Simulation summary

| crystal | symmetry | method | calculated minimum direct band gap [eV] |
|---|---|---|---|
| NaHBrI | Pm | evGW@r2SCAN | 6.858 |